Simulation summary

Task: estimate the r2SCAN+D3(BJ) result for WHfS$_{2}$Te$_{2}$ (P$\bar{3}$m1) (-1% biaxial strain in the (0001) plane).
Answer: volume 21.9 Å³/atom

Task: estimate the Stillinger-Weber (force field) result for Cd6S2Se3Te (Cm).
Answer: G$_{H}$ 31.14 GPa, Hill-averaged Young's modulus 78.27 GPa, Poisson's ratio from the Hill-averaged bulk and shear moduli 0.257, longitudinal acoustic velocity (polycrystalline average) 4.153 km/s, transverse elastic wave velocity in the polycrystal 2.376 km/s and θ$_{D}$ from the mean sound velocity 259.8 K

Task: estimate the r2SCAN meta-GGA result for Cs$_{2}$CaMn$_{2}$Te$_{4}$ (C2/m) (on the lattice of Cs2CaCd2Te4).
Answer: ⟨d$_{NN}$⟩ 3.046 Å and mean bond length between the Mn site and its 4 nearest neighbours 2.794 Å

Q: What does EAM (force field) give for Ta$_{3}$W$_{2}$Mo$_{4}$ (P$\bar{3}$m1)?
A: The incompressibility is 247 GPa.

Task: estimate the r2SCAN+D3(BJ) result for fcc argon (Fm$\bar{3}$m) (+1.6% biaxial strain in the (111) plane).
Answer: energy relative to the unstrained structure 0.403 meV per atom and mean in-plane normal stress in the tension-positive convention 0.102 GPa

Task: estimate the r2SCAN meta-GGA result for Y$_{3}$SiN (Pm$\bar{3}$m).
Answer: longitudinal acoustic velocity (polycrystalline average) 6.220 km/s, transverse elastic wave velocity in the polycrystal 3.709 km/s and θ$_{D}$ from the mean sound velocity 445.5 K

Task: estimate the r2SCAN meta-GGA result for Mn$_{4}$Co$_{3}$Ni (Amm2) (remark: doubtful: a missing or small moment may come from starting with too little spin, or none).
Answer: volume 10.2 Å³/atom

Q: What does LAK give for Sc$_{2}$SbSe (R$\bar{3}$m) (on the lattice of Sc2SbTe)?
A: The average DOS within approximately ±0.2 eV of the Fermi level is 0.548 states/eV per atom and the avg. Fermi velocity v$_{F}$ is 4.588 10⁵ m/s.

Task: estimate the BEEF-vdW result for BaIr$_{2}$Ga$_{5}$ (Immm).
Answer: average DOS within approximately ±0.2 eV of the Fermi level 0.428 states/eV per atom

Q: What does DFT (PBEsol) give for MnFeCo$_{2}$Ni$_{4}$ (Pmm2) (-4.5% biaxial strain in the (001) plane)?
A: The volume is 10.2 Å³/atom.

Task: estimate the DFT-LDA result for HfCuGa$_{2}$ (Cmcm).
Answer: average DOS within approximately ±0.2 eV of the Fermi level 0.480 states/eV per atom

Q: What does HSE06+D3 give for C$_{6}$H$_{6}$O$_{4}$ (P2$_{1}$) (at 4 GPa)?
A: The theoretical lowest direct band-gap energy E$_{dir}$ is 4.441 eV and the orientationally averaged effective hole mass (harmonic average) is 2.349 m0.